Computed values

[rev-vdW-DF2//r2SCAN+rVV10] amorphous SiO2 with 4.1 OH per nm², reaction [CHO2]* + HfCp(NMe2)3 → NMe2* + [CHO2]Hf(C5H5)(NMe2)2 (HfCp(NMe2)3 = (cyclopentadienyl)tris(dimethylamido)hafnium) at a full inhibitor layer of HCOOH (bound by HCOOH + OH* → CHO2* + H2O; 4.1 per nm²), less one molecule per cell,, 1.45 nm² cell (remark: not checked against measurements; from a constrained structure, not a true saddle; one patch of a glass that a learned potential made; the slab has a lower form): transition-state energy (relative to the separated reactants) = -0.15 eV, activation barrier (from the adsorbed state) = 0.74 eV